First-principles data

- a single S adatom on monolayer h-BN: r2SCAN+rVV10 distance to the nearest B atom (at the easiest hop's saddle) 2.97 Å, height above the clean surface's outermost atom (at the easiest hop's saddle) 2.87 Å, Bader charge (at the easiest hop's saddle) -0.06 e, magnitude of its Hirshfeld spin moment (at the easiest hop's saddle) 1.83 μB